DFT results

When a (110) slab of ZrAuIn (F-43m) (15.9 Å film) is calculated with PBEsol, the surface energy σ is 1.82 J/m^2. We ran PET-OMat-S (machine-learned potential) on the (101) surface of Y2NiAl4Si2 (I4/mmm) (8.0 Å film) and found that its surface energy σ is 1.30 J/m^2. When a (10-10) slab of Zr3RhGa5 (P-62m) (22.9 Å film) is calculated with r2SCAN, the surface energy σ is 1.53 J/m^2. When the (010) surface of VCr (Cmmm) (8.3 Å film) is calculated with r2SCAN, the surface energy σ is 2.95 J/m^2. We ran r2SCAN on the (100) surface of AuPb3 (I-42m) (9.0 Å film) (remark: doubtful: it includes the strain energy of another functional's geometry) and found that its surface energy σ is 0.50 J/m^2. We ran PBEsol on the (001) surface of LaPtGe2 (Cmcm) (6.6 Å film) and found that its surface energy σ is 1.18 J/m^2. We ran r²SCAN+SOC on a (101) slab of Zr2TiGe2 (P4/mbm) (11.6 Å film) and found that its surface energy σ is 2.16 J/m^2. When a (10-10) slab of TiTa6Nb2 (P-3m1) (8.0 Å film) is calculated with HSEsol (remark: doubtful: it includes the strain energy of another functional's geometry), the surface energy σ is 2.96 J/m^2.